Calculated properties

## In2Al3As2Sb3 (R3m)
DFT-HSE06 results
remark: doubtful: the gap is so narrow that the bands may be inverted
hole mass (harmonic mean over directions): 0.148 m_e

## LaOH (No. 166)
DFT-r2SCAN results
energy of formation: -2.41 eV per atom

## Sc2Se3 (No. 12)
DFT (LDA) results
volume: 22.7 Å³ per atom

## NbTiGe (No. 139)
DFT-PBEsol results
bulk modulus: 169 GPa

## B3N2P (I-4m2), at 9 GPa
vdW-DF3-opt1 results
volume: 7.4 Å³ per atom

## PtSe (No. 160)
DFT (LDA) results
remark: doubtful
density of states within about 0.2 eV of the Fermi level: 0.481 states/eV per atom

## Mo2InC (No. 160)
DFT-PBEsol results
remark: without LO-TO splitting
top optical phonon: 617 cm⁻¹

## HfCo2In (No. 71)
DFT (LDA) results
net moment: 0.23 μB per atom

## Hg2BeSSe2 (No. 156)
DFT-r2SCAN results
theoretical band gap: 0.00 eV

## NbMnFeSn (No. 216)
DFT-HSE06 results
mean electron mass: 0.31 electron masses

## B2CO (I-42d), at 2.5 GPa
DFT-PBEsol results
lowest optical phonon at the zone centre (negative if imaginary): 409.0 cm⁻¹
mean electronic relative permittivity: 5.132
long-wavelength refractive index (mean over directions): 2.265
birefringence (extraordinary less ordinary index): 0.016

## ScCu4Ga (No. 65)
PET-OMAD-S (machine-learned potential) results
lowest optical phonon at the zone centre (negative if imaginary): 30.35 cm⁻¹

## Mg3ZnO4 (No. 65), at 4 GPa
AM05 results
volume: 9.3 Å³ per atom

## H (I4/mmm)
r2SCAN+D3(BJ) results
remark: doubtful: two programs disagree under rVV10
volume: 12.9 Å³ per atom

## In3Ga3Sb2P4 (No. 8)
DFT-PBEsol results
volume: 25.2 Å³ per atom

## MgSc2GeO6 (R-3)
DFT-PBEsol results
volume: 10.6 Å³ per atom

## ZrNi2As2 (P-3m1)
r2SCAN+rVV10 results
volume: 15.9 Å³ per atom

## Zr2PdN (R-3m)
DFT-HSE06 results
theoretical band gap: 0.00 eV

## In2Ga2AsSbP2 (No. 6), at 0.5 GPa
MVS results
theoretical smallest direct gap: 1.196 eV

## BaZn2GeGa (No. 107)
DFT-r2SCAN results
lowest optical phonon at the zone centre (negative if imaginary): 64.31 cm⁻¹

## HfCuNi3Zn (No. 160)
DFT (LDA) results
remark: doubtful: it includes the strain energy of another functional's geometry
energy of formation: -0.37 eV per atom

## RbSrAs (No. 129)
rSCAN results
volume: 39.8 Å³ per atom

## Pb2Cd2SSe3 (No. 6), +3.6% shear strain between [001] and [010]
rev-vdW-DF2 results
energy relative to the unstrained cell: 2.382 meV/atom
shear stress: 0.810 GPa

## SiSn (No. 186), +1% biaxial strain in the (0001) plane
DFT-r2SCAN results
lowest optical phonon at the zone centre (negative if imaginary): 30.39 cm⁻¹